Computed values

crystal & space group & system & method & WF [eV] \\
\hline
Ti₃MoN₂ & C2/m & (100) surface, 8.5 Å film & r2SCAN+SOC & 3.29 \\
IrPt₈ & I4/mmm & (001) surface, 3.9 Å film & r2SCAN+SOC & 5.66 \\